Simulation summary

tetragonal Ti₅Ta₂Co₂Zn (P4/mbm) was studied in DFT (r2SCAN), where its average volume per atom equals 15.6 Å^3/atom.